First-principles data

r²SCAN predicts that La3BiO6 (P21/m) has an average surface energy γ_avg of the Wulff particle of 0.70 J/m^2, a Wulff area ratio A_{hkl}/A_total for the dominant form of 46 %, a Wulff shape flatness of 1.14, a degree of elongation of the equilibrium particle shape of 1.014 and a formation energy of a 5 nm nanoparticle of -2.975 eV/atom.
GGA-PBEsol predicts that Ta2CrB2 (P4/mbm) has an average surface energy γ_avg of the Wulff particle of 3.83 J/m^2, a Wulff area ratio A_{hkl}/A_total for the dominant form of 43 %, a Wulff shape flatness of 1, a degree of elongation of the equilibrium particle shape of 1, an equilibrium morphology sphericity of 0.96 and a formation energy of a 5 nm nanoparticle of -0.417 eV/atom.
r²SCAN predicts that Ti8N5 (R-3m) has an average surface energy γ_avg of the Wulff particle of 1.859 J/m^2, a Wulff area ratio A_{hkl}/A_total for the dominant form of 96 %, a Wulff shape flatness of 1.03, a degree of elongation of the equilibrium particle shape of 1, an equilibrium morphology sphericity of 0.82 and a formation energy of a 5 nm nanoparticle of -1.406 eV/atom.
r²SCAN+U predicts that Sr3Ga2O6 (R-3c) (remark: with most of the surface rearranged) has an average surface energy γ_avg of the Wulff particle of 1.05 J/m^2, a Wulff area ratio A_{hkl}/A_total for the dominant form of 30 %, a Wulff shape flatness of 1.01, a degree of elongation of the equilibrium particle shape of 1, an equilibrium morphology sphericity of 0.947 and a formation energy of a 5 nm nanoparticle of -2.590 eV/atom.
r²SCAN predicts that Ti3Cu4Ga4 (Immm) has an average surface energy γ_avg of the Wulff particle of 1.66 J/m^2, a Wulff area ratio A_{hkl}/A_total for the dominant form of 36 %, a Wulff shape flatness of 1.19, a degree of elongation of the equilibrium particle shape of 1.01, an equilibrium morphology sphericity of 0.95 and a formation energy of a 5 nm nanoparticle of -0.098 eV/atom.
r²SCAN gives Gd2ZrO5 (Pnma) (remark: with most of the surface rearranged) an average surface energy γ_avg of the Wulff particle of 0.88 J/m^2, a Wulff area ratio A_{hkl}/A_total for the dominant form of 55 %, a Wulff shape flatness of 1.156, a degree of elongation of the equilibrium particle shape of 1.03, an equilibrium morphology sphericity of 0.86 and a formation energy of a 5 nm nanoparticle of -3.587 eV/atom.
GGA-PBEsol gives AlHf4N3 (P63/mmc) an average surface energy γ_avg of the Wulff particle of 2.13 J/m^2, a Wulff area ratio A_{hkl}/A_total for the dominant form of 35 %, a Wulff shape flatness of 1, a degree of elongation of the equilibrium particle shape of 1.18, an equilibrium morphology sphericity of 0.94 and a formation energy of a 5 nm nanoparticle of -1.305 eV/atom.
r²SCAN+rVV10 gives Cu2GeTeS2 (Cc) an average surface energy γ_avg of the Wulff particle of 0.48 J/m^2, a Wulff area ratio A_{hkl}/A_total for the dominant form of 24 %, a Wulff shape flatness of 1.084, a degree of elongation of the equilibrium particle shape of 1.04, an equilibrium morphology sphericity of 0.93 and a formation energy of a 5 nm nanoparticle of -0.179 eV/atom.
r²SCAN predicts that Sc3Bi2Te (P63/mmc) has an average surface energy γ_avg of the Wulff particle of 0.697 J/m^2, a Wulff area ratio A_{hkl}/A_total for the dominant form of 52 %, a Wulff shape flatness of 1, a degree of elongation of the equilibrium particle shape of 1.28, an equilibrium morphology sphericity of 0.93 and a formation energy of a 5 nm nanoparticle of -0.863 eV/atom.
r²SCAN+rVV10 predicts that InGaTe (Cmcm) has an average surface energy γ_avg of the Wulff particle of 0.444 J/m^2, a Wulff area ratio A_{hkl}/A_total for the dominant form of 29 %, a Wulff shape flatness of 1, a degree of elongation of the equilibrium particle shape of 1.03, an equilibrium morphology sphericity of 0.95 and a formation energy of a 5 nm nanoparticle of -0.100 eV/atom.
r²SCAN+rVV10 predicts that CuIn3As2Se2 (Cmm2) has an average surface energy γ_avg of the Wulff particle of 0.68 J/m^2, a Wulff area ratio A_{hkl}/A_total for the dominant form of 49 %, a Wulff shape flatness of 1.013, a degree of elongation of the equilibrium particle shape of 1.15, an equilibrium morphology sphericity of 0.94 and a formation energy of a 5 nm nanoparticle of -0.287 eV/atom.
r²SCAN predicts that HfGe (Cmcm) has an average surface energy γ_avg of the Wulff particle of 1.113 J/m^2, a Wulff area ratio A_{hkl}/A_total for the dominant form of 74 %, a Wulff shape flatness of 1.02, a degree of elongation of the equilibrium particle shape of 1.01, an equilibrium morphology sphericity of 0.86 and a formation energy of a 5 nm nanoparticle of -0.495 eV/atom.